Simulation summary

pyridine adsorbed on bare NiAl(110), intact molecule, surface coverage 1.08 nm^-2
functional: rev-vdW-DF2
shortest N(adsorbate)-Al(surface) bond length: 2.09 Å

alpha-Ga2O3 in R-3c, Ge on Ga's site, charge +1, no free-carrier scattering, 1e20 defects/cm³, 300 K, relaxation-time approximation
functional: r²SCAN + T-matrix and Boltzmann transport
remark: this method missed its lab check on dopants that give free carriers; the defect's scattering is probably a little low
phonon frequency at 50% thermal conductivity accumulation: 2.6 THz
phonon MFP at 50% thermal conductivity accumulation: 69 nm

Nb_4 cluster on monolayer WSe2, lowest-energy structure found, unreacted with the surface
functional: r²SCAN+rVV10
remark: this method missed its lab check
binding energy per atom relative to isolated adatoms (positive = bound): 2.06 eV
dissociation energy for loss of one atom as an isolated adatom: 3.08 eV
formation energy per atom with respect to bulk metal: 3.01 eV
cohesive energy per atom of the adsorbed cluster, including its bonding to the surface, vs. free atoms (positive = bound): 3.75 eV
binding energy relative to separate adsorbed clusters of 2 and 2 atoms (positive if bound): 4.29 eV

gas-phase dissociative electron attachment e⁻ + InMe3(PH3) → InMe2(PH3)⁻ (as loosely held pieces) + CH3
functional: ωB97M-V//ωB97X-D3(BJ)
remark: not checked against measurements
thermochemical reaction threshold ΔE(0 K): 1.67 eV

amorphous InGaZnO4 (cooled at 3 K/ps), O atom (of a hydroxyl; neighbours Ga at 1.84 Å (which has 4 O), In at 2.12 Å (5 O); H at 1.004 Å; 1.0 Å from the defect) at interstitial H (charge +1; as a hydroxyl; nearest metals Ga at 2.4 Å, In at 2.6 Å, Zn at 2.7 Å, Zn at 2.7 Å and Ga at 2.9 Å)
functional: r²SCAN
remark: such values missed their lab check; a learned potential made the glass; the sign means little, as η is near 1
NQCC C_Q for ¹⁷O: 5.50 MHz
quadrupolar asymmetry: 0.80

a-InGaZnO (In:Ga:Zn = 3:1:2), O atom (bonded to 2 In and 1 Ga; 3.82 Å from the defect) at interstitial H (charge -1; as a hydroxyl; nearest metals Zn at 2.3 Å, Zn at 2.5 Å, In at 2.6 Å, In at 2.6 Å and In at 2.9 Å)
functional: r²SCAN
remark: not checked against measurements; a learned potential made the glass; it may ionize in a larger cell; metals trap two of the electrons, and in HSE06 such forms are almost never as stable as charge +1; without the cell's charged background, about 0.2 eV higher per unit of positive charge; with the core hole its sign may differ
ΔEB(O 1s, initial state) with respect to the pristine-film O average: 0.00 eV
defect-induced initial-state shift in the O 1s binding energy of the same atom: 0.11 eV

polar orthorhombic (Pca21) HfO2 with B on 6.25% of the cation sites and compensating vacancies on 1.56% of the O sites, stress-free, one quasi-random Hf30B2O63 cell
functional: GGA-PBEsol
remark: not checked against measurements
cell parameter a: 5.216 Å
cell length b: 5.048 Å
unit-cell edge c: 5.024 Å

magnesium- and tantalum-codoped wurtzite AlN, with 8.33% and 4.17% of cation sites occupied, respectively, fully relaxed, one Al42Mg4Ta2N48 SQS, lowest unconstrained polarization switching pathway found for 48 f.u.
functional: GGA-PBEsol
remark: not checked against measurements
ferroelectric switching energy barrier: 80.8 meV per formula unit

amorphous Si3N4 with 4.3 NH2 and 4.3 NH per nm², MoCl5 adsorbed on a full inhibitor layer of butanoic acid (bound by nPrCOOH + NH2* → C4H7O2* + NH3; 4.3 per nm²), less one molecule per cell,, 1.16 nm² cell
functional: r²SCAN+rVV10
remark: one patch of a glass that a learned potential made; the slab has a lower form
shortest Cl–H distance between the molecule and the surface (Cl in the molecule, H in the surface): 2.45 Å
nearest-neighbour distance from the molecule's Mo to inhibitor O: 2.12 Å
Mo height of the precursor above the pristine layer's top heavy atom: -0.1 Å
sum of the Bader net atomic charges over the adsorbed molecule: -0.12 e

Si(nPr)Cl3 adsorbed on hydroxylated anatase TiO2(001), with 4.7 terminal OH per nm², intact molecule, surface coverage 0.78 nm^-2
functional: r²SCAN+rVV10
remark: not checked against measurements; the real surface's reconstruction is left out
adsorption energy, defined as E(adsorbate/surface) − E(surface) − E(free adsorbate): -0.83 eV

the gas-phase ion-pair formation e⁻ + Zr(vinyl)(OMe)3 → Zr(vinyl)(OMe)2⁺ + OCH3⁻ + e⁻
functional: ωB97M-V//ωB97X-D3(BJ)
remark: not checked against measurements
thermochemical reaction threshold ΔE(0 K): 9.16 eV

HCO adsorbed on Ni-terminated δ-Ni2Si(100) (axes b < a < c)
functional: rev-vdW-DF2
Bader net charge Q_ads: -0.37 e
adsorbate-induced work function change, one adsorbate per 1.05 nm²: -0.06 eV
highest harmonic vibrational frequency of the adsorbate: 2770 cm⁻¹

(La, N) co-substituted perovskite SrHfO3 (1 La on Sr sites and 1 N on O sites per 8 formula units), cell relaxed to zero stress, most favorable configuration found, in space group Pm, pseudocubic coordinate system with a ≤ b ≤ c
functional: GGA-PBEsol
remark: not checked against measurements; includes local shifts around the defects
mean Hf polar displacement along the a axis: 0.001 Å
mean polar displacement Δ_Hf along b: 0.004 Å
mean polar off-centring of hafnium along the c axis: 0.000 Å

InAs in F-43m, Frank partial of vacancy type, Burgers vector 1/3⟨111⟩, line along ⟨110⟩, fault plane (111), lowest core structure found, dipole array with cores 16 Å apart
functional: r²SCAN
remark: not checked against measurements
lower bound of the signed atomic volume change (Voronoi, vs. bulk) at the arsenic core: -6.8 %
upper limit of the per-atom Voronoi volume change with respect to the perfect crystal, As core: 10.1 %

Y3Os in Pnma, DFT-r2SCAN optimised structure, c0 < a0 < b0
functional: r²SCAN + spin-orbit coupling
ballistic-limit conductance per cross-sectional area, current crossing the (001) plane: 0.203 ×10¹⁵ S/m²
ballistic-limit conductance per cross-sectional area, current crossing the (100) plane: 0.179 ×10¹⁵ S/m²
ballistic-limit conductance per cross-sectional area, current crossing the (010) plane: 0.177 ×10¹⁵ S/m²
ballistic-limit conductance per cross-sectional area, current crossing the (110) plane: 0.179 ×10¹⁵ S/m²
ballistic-limit conductance per cross-sectional area, current crossing the (101) plane: 0.199 ×10¹⁵ S/m²
ballistic-limit conductance per cross-sectional area, current crossing the (011) plane: 0.193 ×10¹⁵ S/m²

dissociative attachment of a free electron to an isolated SnS molecule to form Sn⁻ and S
functional: PBE0-D3(BJ)//ωB97X-D3(BJ)
remark: not checked against measurements
thermochemical reaction threshold ΔE(0 K): 3.56 eV